a-In–Ga–Zn–O with cation ratio In:Ga:Zn = 5:1:3, Zn atom (bonded to 4 O at 1.90 to 2.09 Å), defect-free, quenched sample 6 by r²SCAN (remark: such values missed their lab check; a learned potential made the glass) → nuclear quadrupole coupling constant C_Q of ⁶⁷Zn 27.3 MHz, asymmetry parameter η of the electric field gradient tensor 0.76
rhodium [Fm3̄m, No. 225], randomly distributed Ti_Rh substitutional defects, 12.0 per 100 lattice sites by GGA-PBEsol → typical nearest-neighbour Ti–Ti separation 2.90 Å, typical separation of Ti from its nearest Rh neighbour 2.59 Å, typical nearest-neighbour Rh–Rh separation 2.64 Å
gas-phase ion-pair formation e⁻ + Cu(NMe2) → Cu⁻ + NMe2⁺ (rearranged) + e⁻ by r2SCAN-D4//ωB97X-D3(BJ) (remark: not checked against measurements) → minimum energy thermochemically required for the reaction at 0 K 6.64 eV
a-In–Ga–Zn–O with cation ratio In:Ga:Zn = 1:4:1, In atom (bonded to 5 O at 2.07 to 2.20 Å), defect-free, quenched sample 6 by r²SCAN (remark: such values missed their lab check, which had only other elements; a learned potential made the glass) → C_Q(¹¹⁵In) 179 MHz, asymmetry parameter η of the electric field gradient tensor 0.77
hydroxylated (1̄11) surface of monoclinic HfO₂ (2.3 terminal OH/nm², 2.3 bridging OH/nm², 2.3 H₂O/nm²), reacted hexafluoroacetylacetone (enol) (split into C5HF6O2 (on Hf) and H (on O)), coverage 0.76 per nm² by r2SCAN on r2SCAN+rVV10 geometries (remark: other products may be lower) → vacuum level (VL) shift due to the adsorbate, referenced to the adsorbate-free surface 0.20 eV
amorphous In-Ga-Zn oxide (In:Ga:Zn = 3:2:1), O atom (bonded to 1 In, 1 Ga and 1 Zn at 1.81 to 2.18 Å), defect-free, quenched sample 3 by r²SCAN (remark: such values missed their lab check; a learned potential made the glass) → oxygen-17 quadrupolar coupling C_Q 2.64 MHz, asymmetry parameter η of the electric field gradient tensor 0.48
amorphous SiO₂ with a surface OH density of 4.1 nm⁻², band of the bend of OH bonded to Si (mixed with the antisymmetric Si-O stretch of OH bonded to Si; the 3rd highest in wavenumber of 3 such; one mode per cell) at the reacting site before the step O-H* + (O)2Hf(NEtMe)2* → (O)3Hf(NEtMe)* + HNEtMe (earlier: Hf(NEtMe)4 binds at O-H and loses NEtMe as HNEtMe, then the grafted group loses NEtMe as HNEtMe to another O-H), 1.5 nm² cell by GGA-PBEsol (remark: not checked against measurements; one small patch, and a learned potential made the glass; rough, from few k-points) → per-cell infrared absorption intensity summed over x and y in the surface plane 400 km/mol
gaseous Mo(allyl)(CO)2, name: (allyl)dicarbonylmolybdenum by CCSD(T)//ωB97X-D3(BJ) (remark: not checked against measurements) → vertical detachment energy (VDE) of the anion 2.24 eV
surface reaction RuO(OH)_ads → RuO₂_ads + H_ads on RuAl(110), Al/Ru termination by optB88-vdW//rev-vdW-DF2 (remark: the same calculation in rev-vdW-DF2 missed its lab check) → forward activation barrier from the adsorbed reactant 1.00 eV
an As dangling bond (backed by two Ga and one In) near the interface of Al2O3 on In0.5Ga0.5As(110), 1.0 Å into the In0.5Ga0.5As from interface 1, the upper (110) face of In0.5Ga0.5As against Al2O3, total charge 0, reaction: As• + H2O → As-OH + H by r²SCAN (remark: one path at one site in one model; the released atom ends up bonded, not free; an end point may not be fully relaxed; more than one step, with one saddle converged; the path dips below its start; not checked against measurements) → activation barrier in the forward direction 1.34 eV
MoP [P-6m2], cleavage on the (10-11) plane, WC-type structure, cut between atomic planes 1.75 Å apart, with Mo outermost on one side and P on the other by r2SCAN+rVV10 on r2SCAN geometries (remark: not checked against measurements; r2SCAN probably overstates the clean faces' magnetism) → relaxed cleavage energy (sum over both faces, 1×1 cell) 4.73 J/m2, unrelaxed cleavage energy (total for both faces) 5.28 J/m2, maximum traction under rigid separation (estimated at the r2SCAN peak-traction opening) 38.3 GPa
non-crystalline In-Zn oxide of metal composition In:Zn = 1:1, O atom (bonded to 3 In and 1 Zn; 3.67 Å from the defect) at an O vacancy (charge +2; the missing O was bonded to 2 In and 2 Zn; nearest metals Zn at 2.4 Å, In at 2.5 Å, Zn at 2.7 Å, In at 2.8 Å and Zn at 2.9 Å) by HSE06 on r2SCAN geometries (remark: such values missed their lab check; a learned potential made the glass) → oxygen-17 quadrupolar coupling C_Q -2.35 MHz
Si vacancy decorated with 3 H atoms near the interface of Si₂N₂O on Si(001), 3.5 Å into the Si from interface 1 by HSE (remark: one site in one model; shallow levels aren't counted; includes a wider rearrangement of the stack; a broken-symmetry spin state) → charge state of lowest formation energy with E_F at the silicon valence band edge 2 e, stable charge q with the Fermi energy at the bottom of the Si conduction band 0.00 e
non-crystalline In-Ga oxide of metal composition In:Ga = 1:5, Ga atom (bonded to 5 O; 3.70 Å from the defect) at an O vacancy holding one H (charge +1; as H on metal; the missing O was bonded to 3 Ga; nearest metals Ga at 1.9 Å, Ga at 2.1 Å, Ga at 2.4 Å, Ga at 3.4 Å and Ga at 3.6 Å) by HSE06 on r2SCAN geometries (remark: such values missed their lab check; a learned potential made the glass; includes a lasting rearrangement of the glass) → quadrupole interaction constant C_Q of the ⁷¹Ga nucleus -12.9 MHz
3C-silicon carbide [F4̄3m, No. 216], Ag_Si center, 3C polytype, charge 0, spin 3/2, about Td symmetry, nucleus: Si with 4 C at 1.88 to 1.89 Å, 5.34 Å from the atom with the most spin, mean of 12 alike by HSE (remark: the isotropic part lacks core polarization) → ²⁹Si Fermi contact term 0.69 MHz, axial spin-dipolar term b of the ²⁹Si A-tensor (A∥ = a_iso + 2b) -0.13 MHz
[V(H₂PO₄)(H₂O)₅]²⁺ complex in water, octahedral, triplet, ligand bound by 1 phosphoryl O, protonated at phosphoryl O ×2; ligand, in any protonation state: phosphate by ωB97M-V/SMD//B3LYP-D4 with no outer waters → Wiberg bond order from V to the ligand's phosphoryl O 0.57, lowest V–OH2 Wiberg bond index 0.34, largest V–O(water) Wiberg bond index 0.38
polar Pca2₁ HfO₂ containing Al on 12.5% of cation sites together with compensating O-site vacancies on 3.12% of O sites, clamped to the polar phase's (001) plane at -2% biaxial strain, in its own lowest orientation, one quasi-random Hf28Al4O62 cell by LDA (remark: not checked against measurements; a more distorted form of the stress-free polar phase is lower) → relative energy with respect to the ferroelectric Pca2_1 film -13.0 meV per formula unit
reaction CoI* → Co* + I* on the Co/Si-terminated CoSi₂(110) surface by RPBE//rev-vdW-DF2 (remark: this method puts whole depositions too far uphill) → reaction energy with each species adsorbed separately -0.20 eV
hexagonal lanthanum oxide [P3̄m1, No. 164], Hf_La-Hf_La complex, in its lowest form at each charge by DD-r2SCAN (remark: depends on the cell's size; not checked against measurements) → relaxation volume at charge +2, Fermi level at the top of the valence band -6.4 Å³, relaxation volume ΔV_rel of the +2 charge state, Fermi energy at the conduction band edge -5.4 Å³, strain derivative of the defect formation energy, dE_f/dε, for biaxial tension in the (001) plane, q = +2, E_F at the VBM 318 meV/%, strain sensitivity of the defect formation energy under [100] uniaxial tensile stress, signed minimum over orientations (q = +2, Fermi level at VBM) 50 meV/%, formation energy change per unit tensile strain under [100] uniaxial stress, highest value over orientations, q = +2, E_F at the valence band maximum 68 meV/%
wurtzite GaN with Sr on 16.7% of the cation sites and Sn on 16.7% of the cation sites, stress-free, one quasi-random Ga32Sr8Sn8N48 cell, uniform polarization reversal through the layered hexagonal structure by HSE06 on r2SCAN+rVV10 geometries (remark: not checked against measurements) → activation barrier for ferroelectric switching 373.0 meV per formula unit
gaseous ZnCl2(NH3), name: amminedichlorozinc by binary-encounter-Bethe (BEB) theory on G0W0 levels//ωB97X-D3(BJ) (remark: this method missed its lab check) → maximum total electron ionization cross section σ_max 12.8 Å²
stibnite antimony trisulfide, As_S center, on the 4c site with 3 Sb neighbours at a mean 2.72 Å by HSE (remark: an unsure finite-size correction; not checked against measurements) → ε(+5/-1) − E_v 0.67 eV, E_c − ε(+5/-1) 1.16 eV
antipolar orthorhombic (Pbca) Hf0.5Zr0.5O2 with S on 1.56% of the anion sites, stress-free, one quasi-random Hf16Zr16O63S cell by r²SCAN (remark: not checked against measurements) → smallest of the three pseudocubic lattice parameters 5.045 Å, intermediate pseudo-cubic cell parameter 5.090 Å, largest pseudocubic lattice parameter 5.267 Å
B–O bond cleavage in B(OH)₂-OSi(OH)₃ (a borosilicate glass cluster model) by HF₂⁻ in aqueous solution, 2 further explicit waters, etchant at 1 mol/L, associative path by r2SCAN-D4/SMD//B3LYP-D4 (remark: this method missed its lab check) → G_rel of the reactant complex (RC) at 25 °C, with the infinitely separated reactants set to zero -5.1 kJ mol⁻¹, Gibbs free energy change at 25 °C from the separated reactants to transition state 1 (B-F bond-forming step) 32.1 kJ mol⁻¹, Gibbs energy of the addition intermediate at 25 °C measured from the isolated reactants -1.2 kJ mol⁻¹, ΔG_TS2 (B-O breaking + H transfer, T = 25 °C, relative to the free reactants) 28.5 kJ mol⁻¹, product-complex free energy at 25 °C, referenced to the free reactants -20.2 kJ mol⁻¹
bare Ni(111) surface, O atom (in C6H5CoO; bonded to C, and to Ni of the surface) of the adsorbed product of the step CoCp(CO)2 → Co(C5H5)(CO)* + CO*, coverage 1.20 per nm² by r2SCAN on r2SCAN+rVV10 geometries (remark: the product may have lower forms) → ground-state partial charge on O from Bader analysis -1.14 e, Bader charge on O in the core-hole state, including the charge of the hole -0.76 e, adsorbate's uptake of Bader electrons in response to core ionisation (overstates the charge transfer) 0.86
C-type yttrium oxide, Fe_Y center, charge -2, spin 3/2, on the Y site with 6 O at a mean 2.28 Å, about C1 symmetry, nucleus: O with 4 Y at 2.23 to 2.29 Å, 3.57 Å from the atom with the most spin by HSE → ¹⁷O isotropic hyperfine coupling constant 2.59 MHz, ¹⁷O anisotropic HFCC A_aniso (A∥ = A_iso + 2A_aniso) 0.30 MHz, ¹⁷O nuclear quadrupole coupling e²Qq/h -0.75 MHz, η_Q 0.38, site spin magnetisation (Voronoi-cell integration) -0.027 electrons, spin-up minus spin-down s occupation in the atom's PAW sphere -0.001 electrons
the aqueous cleavage of the Hf-N bond of Hf(OH)3-NH2 (a cluster model of the oxidised surface of a nitride of Hf) by HF2⁻, 3 further explicit waters, etchant at 1 mol/L, a path on which the metal first binds the new group by ωB97M-V/C-PCM//B3LYP-D4 (remark: this method missed its lab check; includes the metal's uptake of water; the metal may hold too few waters) → product-complex free energy at 25 °C, referenced to the free reactants -198.4 kJ mol⁻¹
trivalent Ge center back-bonded to two Ge atoms and one O atom near the Ge(001)/GeO₂ interface, 0.9 Å into the Ge from interface 1, total charge 0, reaction: Ge• + HF → Ge-F + H by RPBE (remark: one path at one site in one model; an end point may not be fully relaxed; the path dips below its end; not checked against measurements) → energy change from the isolated neutral dangling bond and gaseous HF to the final state 2.07 eV
monoclinic zirconia [P2₁/c, No. 14], v_O-Ga_Zr complex, charge -2, spin 1/2, on the O site with 3 Zr at a mean 2.09 Å, about C1 symmetry, nucleus: Zr with 7 O at 2.05 to 2.28 Å, 3.38 Å from the atom with the most spin by HSE (remark: hardly checked against measurements for such a metal; the orbital term is left out, and may be large; the isotropic part lacks core polarization) → anisotropic component (A∥ − A_iso)/2 of the ⁹¹Zr hyperfine tensor -1.44 MHz
AlN(101̄0)-supported Re_2 cluster (bare support), unreacted with the surface by HSE06+D3(BJ)//r2SCAN+rVV10 (remark: the same calculation in r2SCAN+rVV10 missed its lab check) → energy of the non-flat (heaped or upright) geometry referenced to the flat-lying geometry 1.42 eV
deprotonation of [Sc(C₂H₅O₇P₂)(H₂O)₄] to [Sc(C₂H₅O₇P₂)(OH)(H₂O)₃]⁻ and H⁺ in aqueous solution, ligand, in any protonation state: 1-hydroxyethane-1,1-diphosphonate by ωB97M-V/SMD//B3LYP-D4 with 12 explicit outer waters (remark: this method missed its lab check; the method's mean absolute error on like measurements is 1.6 log units) → acid dissociation exponent at 25 °C 2.7, standard reaction free energy ΔG° at 25 °C 15.6 kJ mol⁻¹
amorphous Si₂N₂O surface with 1.7 NH₂/nm², 3.4 OH/nm² and 3.4 NH/nm², etch step (*N)(*O)2SiF + H2O(g) → (*N)(*O)SiF(OH) + *OH (H2O breaking the Si-O back bond), at the Si that starts bonded to F at 1.59, O at 1.62, O at 1.62 and N at 1.70 Å, whose 1.62 Å bond breaks, 1.18 nm² cell by r2SCAN+rVV10 (remark: its edge-sharing tetrahedra may be unusually reactive; one patch of a glass that a learned potential made; one site of one small amorphous model; the surface is metastable, as it has a lower form) → ZPE correction to ΔE_rxn (product relative to separated reactants) 0.10 eV